α-cristobalite SiO2(101) with 4.9 single silanols per nm², C atom (in C9H23HfN2O; bonded to H, O and 2 C) of the adsorbed product of the step O-Hf(NEtMe)3* + iPrOH → O-Hf(NEtMe)2(OiPr)* + HNEtMe (earlier: Hf(NEtMe)4 binds at O-H and loses NEtMe as HNEtMe), coverage 0.61 per nm² by HSE06 ΔSCF on r2SCAN+rVV10 geometries (remark: its lab check passed, but had no case like this; the product may have lower forms) → C 1s XPS binding energy referred to the vacuum level of the surface before adsorption and calibrated to a single measured peak 291.81 eV